B3LYP-D4/C-PCM gives the aqueous wet-etch step in which NH3 breaks the Si-F bond of Si(SiH3)3-F (a cluster model for silicon previously etched with a halogen) (3 further explicit waters, etchant at 1 mol/L, associative path) (remark: this method missed its lab check) a free energy difference at 25 °C between the two points that fix the ωB97M-V barrier (upper minus lower) of 75.3 kJ mol⁻¹. LAK on r2SCAN geometries predicts that a Ga atom (bonded to 4 O and 1 H; to 5 O without the defect; 1.64 Å from the defect) at an O vacancy holding one H (charge -1; as H on metal; the missing O was bonded to 3 Ga; nearest metals Ga at 1.6 Å, Ga at 1.9 Å, Ga at 2.4 Å, Ga at 3.2 Å and Ga at 3.5 Å) in Ga2O3 in the amorphous phase (remark: such values missed their lab check; a learned potential made the glass; metals trap two of the electrons, and in HSE06 such forms are almost never as stable as charge +1) has a C_Q(⁷¹Ga) of 16.2 MHz. r²SCAN gives an O vacancy (charge +1; the missing O was bonded to 4 In; nearest metals In at 1.9 Å, In at 2.2 Å, In at 2.3 Å, In at 2.6 Å and In at 3.6 Å) in In2O3 in the amorphous phase (remark: not checked against measurements; a learned potential made the glass; it may ionize in a larger cell; this form is never the stable one in HSE06) a second-moment width √M_2 of the full In, Ga and H ESR hyperfine envelope of 225.8 mT, a standard deviation σ of the entire In, Ga and H hyperfine pattern in ESR after removing the nucleus with the largest contribution of 87.2 mT and a fractional spin participation ratio in a supercell of approximately 180 atoms of 0.077. one-shot HSE06 on r2SCAN+rVV10 orbitals and geometries predicts that a slab model of the orthorhombic Pca21 Hf0.5Zr0.5O2 (101) surface (free-standing, 10 cation layers) (polar axis c, Hf and Zr in alternate planes, bare) (remark: not checked against measurements; includes the effect of the field from its faces' net charge) has a surface excess energy per unit area relative to the parent crystal, averaged over both sides of 1.851 J/m2 and a total energy relative to the bulk m-phase (P21/c) of 491.4 meV per cation. HSE06 predicts that an O vacancy near the interface of Hf0.5Zr0.5O2/SiO2 on the (001) surface of Si (0.4 Å into the amorphous SiO2 from interface 3, the second interface of SiO2 with Hf0.5Zr0.5O2, at a site bonded to 1 Hf + 1 Si + 1 Zr, Fermi level at the VBM of Si, against O2 molecules) (remark: one site in one model; not checked against measurements) has a formation energy of the defect with charge q = 0 of 5.49 eV. PBE0-D3(BJ)//ωB97X-D3(BJ) gives the electron-attachment-induced fragmentation of vapor-phase SrH2 into SrH⁻ and neutral H (remark: not checked against measurements) a thermodynamic threshold energy at 0 K of 1.46 eV. LC-ωPBE-D3(BJ)/SMD//B3LYP-D4 gives the reaction of the OH⁻ anion with GeH(GeH3)2–SiH3 (model compound for SiGe) that cleaves the Ge–Si linkage in water (3 further explicit waters, etchant at 1 mol/L, direct path with no adduct) (remark: this method missed its lab check; the change with temperature is unreliable; ωB97M-V's barriers for Ge and SiGe are far above those from measured etch rates) a per-bond log10 TST rate (rate in s⁻¹) for 1 M etchant at T = 80 °C of -8.8. transition-state theory on r2SCAN+rVV10 predicts that the reaction SiMe3(NEt2) → SiMe3* + NEt2* (SiMe3(NEt2) = (diethylamino)trimethylsilane) on bare W(110) surface (1.13 nm² cell, gas at 10 Pa) (remark: this method missed its lab check on sticking probabilities; with estimated vibrations) has a log10(r_net / s⁻¹) per site at 150 °C, competing reactions neglected of 3.0, a log10(r_net / s⁻¹) per site at 250 °C, competing reactions neglected of 1.6, a log10(r_net / s⁻¹) per site at 350 °C, competing reactions neglected of 0.7 and a log10(r_net / s⁻¹) per site at 450 °C, competing reactions neglected of 0.0. r²SCAN gives an O atom (bonded to 4 Zn; to 3 Zn without the defect; 3.77 Å from the defect) at interstitial H (charge +1; as a hydroxyl; nearest metals Zn at 2.3 Å, Zn at 2.4 Å, Zn at 2.4 Å, Zn at 2.6 Å and Zn at 2.7 Å) in amorphous In-Ga-Zn oxide (In:Ga:Zn = 1:1:4) (remark: such values missed their lab check; a learned potential made the glass; includes a lasting rearrangement of the glass) a C_Q(¹⁷O) of 3.38 MHz and an EFG asymmetry parameter η of 0.62. r2SCAN with half a core hole gives an O atom (neighbours In at 2.06 Å (which has 5 O), In at 2.10 Å (5 O), In at 2.13 Å (5 O); 2.61 Å from the defect) at an O vacancy (charge 0; the missing O was bonded to 2 In and 2 Ga; nearest metals Ga at 1.5 Å, Ga at 1.7 Å, In at 2.3 Å, In at 2.4 Å and Ga at 3.4 Å) in amorphous 4:1:1 indium-gallium-zinc oxide (1 eV broadening, energy scale calibrated to ZnO's measured peak) (remark: such values missed their lab check; a learned potential made the glass; the structure isn't a minimum in HSE06) a photon energy at which the O K-edge absorption cross section first reaches 0.25 Mb of 530.89 eV, an O K-edge absorption centroid position in the 528–548 eV window of 538.21 eV, a location of the 1st of 2 maxima in the O K-edge absorption cross-section of 533.5 eV and an energy of the 2nd of 2 peaks in the O K-edge XANES of 538.0 eV. r²SCAN gives an O atom (bonded to 2 In and 2 Zn at 2.03 to 2.21 Å) in amorphous 1:1:2 indium-gallium-zinc oxide (defect-free, quenched sample 1) (remark: such values missed their lab check; a learned potential made the glass) a C_Q(¹⁷O) of 4.49 MHz and an EFG asymmetry parameter η of 0.78. GGA-PBEsol predicts that the (5 -1 1) facet of iridium (Fm-3m) (unreconstructed, vicinal to (100)) (remark: not checked against measurements) has a surface energy per unit area of 3.37 J/m2. optB88-vdW//rev-vdW-DF2 predicts that the reaction RuCl(CO)* → Ru(CO)* + Cl* on Al-terminated RuAl(100) (remark: this method puts whole depositions too far uphill) has an energy of reaction with all species adsorbed separately of -0.19 eV. HSE06 on r2SCAN geometries gives an O atom (bonded to 1 In and 2 Ga; 3.91 Å from the defect) at interstitial H (charge -1; as H on metal; nearest metals Ga at 1.6 Å, In at 2.2 Å, Ga at 3.0 Å, Zn at 3.0 Å and Ga at 3.3 Å) in amorphous In-Ga-Zn oxide (In:Ga:Zn = 2:3:1) (remark: such values missed their lab check; a learned potential made the glass; usually not the lowest form at this charge; includes a lasting rearrangement of the glass) a C_Q(¹⁷O) of 5.06 MHz. LAK + Landauer transport predicts that a CsCl-type NiAl bicrystal with W-for-Ni substitution at its Σ5 (310)[001] symmetric tilt boundary (1.29 solute atoms per nm²) (remark: the same calculation in r2SCAN missed its lab check on pure metals' clean boundaries; may not be converged) has a solute-induced increase in specific grain boundary resistance of 0.34 fΩ m², an area-specific resistance of 0.935 fΩ m², an average electron reflection coefficient of 48.3 % and a specific Landauer conductance (per unit area) of 0.5160 ×10¹⁵ S/m². optB88-vdW//rev-vdW-DF2 predicts that CCHC(C)CHCHCC adsorbed on Ru(0001) precovered with 3.9 CO per nm² (1.02 nm² cell) (remark: the same calculation in rev-vdW-DF2 missed its lab check on clean surfaces) has a formation energy ΔE_f with respect to gaseous CH4 and H2 of 8.70 eV and an adsorption energy difference from the bare surface (positive if weaker) of 0.17 eV. HSE06-D3(BJ)//r2SCAN+rVV10 gives tetrakis(dimethylamido)hafnium adsorbed on amorphous MoO3 with 4.1 OH per nm² (a model of molybdenum's native oxide) (1.46 nm² cell) (remark: not checked against measurements; an electron probably moves on adsorption; one patch of a glass that a learned potential made) an E_ads of the molecule (negative = bound) of -2.16 eV. r2SCAN+rVV10 predicts that ZrO2:Yb (Pca2₁, 18.8% cation-site substitution, 4.69% of O sites vacant for charge balance) (stress-free, one quasi-random Zr26Yb6O61 cell, uniform polarization reversal through the tetragonal structure) (remark: not checked against measurements; the polar phase is strongly distorted; the reversed state isn't stable) has a barrier height to the tetragonal (t) phase of 2.6 meV per formula unit. RPBE//r2SCAN+rVV10 gives the etch reaction AlF3(s) + 2 HNMe2(g) → AlF(NMe2)2(g) + 2 HF(g) of bulk solid AlF3 (R-3c) (remark: only r2SCAN+rVV10 has a lab check's verdict) an energy of the overall reaction per atom removed of 3.92 eV. r2SCAN+rVV10 gives the reaction MoOCl4 → MoOCl3* + Cl* on a-TiO2 (4.1 OH/nm²) (1.46 nm² cell) (remark: one patch of a glass that a learned potential made) a Mo–O bond length of the newly formed bond in the product of 1.99 Å and a Cl–Ti bond length of the newly formed bond in the product of 2.38 Å. harmonic transition-state theory on rev-vdW-DF2 predicts that decomposition of surface-bound SiH to H* and Si* on Si-terminated CoSi2 (111) (remark: this method missed its lab check on barriers) has a log10 of the forward rate constant in s⁻¹ at 200 °C of 4.4, a log10 of the forward rate constant in s⁻¹ at 300 °C of 6.0, a log10 of the forward rate constant in s⁻¹ at 400 °C of 7.1 and a log10(k_rev/s⁻¹) at 300 °C, per site at unit coverages of 5.9. r2SCAN with HSE06 band edges + a hydrogenic model with r2SCAN's band mass gives interstitial Zn in wurtzite InN (P63mc) (with chemical potentials relative to the elements of -0.03 eV for Zn) (remark: an unsure finite-size correction; a lower state may be missing; not checked against measurements) a formation energy E_f of the defect with charge +1 for a Fermi level at the top of the valence band of 0.36 eV and a formation energy E_f of the defect with charge 0 for a Fermi level at the top of the valence band of 1.03 eV. PBEsol (partly with r2SCAN force constants) + T-matrix and Boltzmann transport predicts that N at a substitutional site in germanium (charge -1, no free-carrier scattering, 1e20 defects/cm³) (remark: the same calculation in r2SCAN missed its lab check on dopants that give free carriers; from a small supercell, whose images affect the defect strongly; the host's gap nearly or wholly closes in this functional; the force constants are rough) has a drop in κ_lat at room temperature of 25 % and a Δ(1/κ) at room temperature of 6.6 m K/kW. HSE06 gives O2 as a molecular interstitial in an amorphous oxide with cation composition In:Zn = 1:2 (at a site beside a void where it rests at charge 0 as a triplet O2 molecule, with O bonded to Zn at 2.17 Å, Zn at 2.43 Å, and O bonded to no metal, Fermi level at the conduction band minimum, against O2 gas) (remark: a learned potential made the glass; not checked against measurements, and a related check on crystals missed; without dispersion; one site in one model) a formation energy at charge 0 of 1.30 eV, a formation energy at charge -1 of 0.34 eV and a formation energy at charge -2 of 0.26 eV. r2SCAN+rVV10 predicts that the etch step (*Si)2(*SiF)SiF + CF2(g) → (*Si)2SiF-CF2-*SiF (CF2 inserting into the Si-Si dimer bond) on silicon (100) surface in the 2×1 reconstruction with one fluorine atom at each end of every dimer (1.18 nm² cell) has a change in the slab's outward dipole per simulation cell on going from the unreacted surface to the saddle point of 0.35 e Å, a charge q on the reacting C at the TS geometry by Hirshfeld partitioning of 0.20 e and a change in outward dipole moment per cell from the initial surface to the adsorbed products of -0.09 e Å. r2SCAN with a full core hole predicts that an O atom (of a hydroxyl; neighbours Zn at 1.95 Å (which has 4 O), In at 2.11 Å (6 O), In at 2.41 Å (6 O); H at 0.979 Å; 0.98 Å from the defect) at interstitial H (charge +1; as a hydroxyl; nearest metals Zn at 2.3 Å, Zn at 2.5 Å, In at 2.5 Å, In at 2.6 Å and In at 2.8 Å) in InGaZnO4 in the amorphous phase (1 eV broadening, energy scale calibrated to ZnO's measured peak) (remark: such values missed their lab check; a learned potential made the glass) has a photon energy at which the O K-edge absorption cross section first reaches 0.25 Mb of 533.50 eV, an O K-edge absorption centroid position in the 528–548 eV window of 539.62 eV, a location of the 1st of 3 maxima in the O K-edge absorption cross-section of 536.3 eV, an energy of the 2nd of 3 peaks in the O K-edge XANES of 539.4 eV and a position of the 3rd of 3 oxygen K-edge X-ray absorption peaks of 543.2 eV. r²SCAN gives diffusion of N-site Mn via N vacancies in TiAlN2 (I4_1/amd) (an ordered alloy) (remark: not checked against measurements) a solute–vacancy binding energy (positive = attractive) of 0.96 eV. r2SCAN+rVV10 gives a C atom (in C2H6In; bonded to 3 H and In; one of 2 alike) of reacted InMe3 (split into C2H6In (on Ge and O) and CH3 (on Si)) on Si0.5Ge0.5(100) slab with one Si-bound OH and one Ge-bound H per dimer, alternating between the two sides of the row (coverage 0.82 per nm²) (remark: one random arrangement of the alloy; other products may be lower) a length of the C–H bond of 1.09 Å, a length of the C–In bond of 2.18 Å and a perpendicular height above the outermost heavy atom of the adsorbate-free substrate of 1.7 Å. GGA-PBEsol predicts that Ti-site-substituted SrTiO3 in the perovskite structure (1 Zr per 4 f.u.) ((001) film clamped to the lattice of LaNiO3, space group P4, pseudocubic axes a ≤ b, single domain at 0 K and fixed strain) (remark: the same calculation in r2SCAN+rVV10 missed its lab check; for one orientation of the dopants; the cell is polar, so this may be a frozen ferroelectric's response; r2SCAN+rVV10 missed a lab check of how strain shifts anatase's soft mode; omits the quantum motion that keeps real SrTiO3 non-polar) has an electric-field-induced polarisation at 1 MV/cm along the softer of the two film-normal directions of 4.10 μC cm⁻² and a stored energy density at an out-of-plane field of 1 MV/cm in the softer direction of 2.07 J/cm³. optB88-vdW//r2SCAN+rVV10 gives the reaction [C4H9O3P]H* + Hf(NMe2)4 → [C4H9O3P]Hf(NMe2)3* + HNMe2 (Hf(NMe2)4 = tetrakis(dimethylamido)hafnium) at a full inhibitor layer of butylphosphonic acid (bound by BuPO3H2 + OH* → PC4H10O3* + H2O; 0.7 per nm²) on methylated amorphous SiO2 (a model of SiOCH), with 2.8 Si-CH3 and 1.4 OH per nm² (1.45 nm² cell) (remark: not checked against measurements; from a constrained structure, not a true saddle; one patch of a glass that a learned potential made; the slab may have a lower form) an apparent activation energy relative to the separated reactants of -1.27 eV. r2SCAN + SOC + Boltzmann transport with a constant mean free path gives Zr2CuSi4 (Cmcm) (r2SCAN structure, axes c < a < b) (remark: the same calculation in r2SCAN missed its lab check; a component's sign depends on the scattering that is assumed; so anisotropic that a polycrystal's value can lie far from the mean) an ordinary R_H (B ∥ a, B → 0, 295 K) of 8.61 ×10⁻¹⁰ m³/C, a normal Hall coefficient at 295 K (low field along b, negative for n-type conduction) of 1.00 ×10⁻¹⁰ m³/C, an ordinary Hall coefficient R_0 in the low-field limit (T = 295 K, H ∥ c, negative for electrons) of 11.2 ×10⁻¹⁰ m³/C and a direction-averaged ordinary low-field Hall coefficient R_H at 295 K (negative for electrons) of 6.94 ×10⁻¹⁰ m³/C. GGA-PBEsol gives wurtzite GaN with Ca on 8.33% of the cation sites and Hf on 8.33% of the cation sites ((0001) film at +2% biaxial strain, one quasi-random Ga40Ca4Hf4N48 cell) (remark: not checked against measurements) a longitudinal acoustic velocity along c (open circuit) of 6.65 km s⁻¹.